1. Pbcn-phase HfO2 with Mg substituting 3.12% of the cations, compensated by O vacancies at 1.56% of O sites, clamped to the polar phase's (001) plane at 0% biaxial strain, in its own lowest orientation, one quasi-random Hf31MgO63 cell: HSE06 on r2SCAN+rVV10 geometries (remark: not checked against measurements) ΔE relative to the polar Pca2_1 film 23.1 meV per formula unit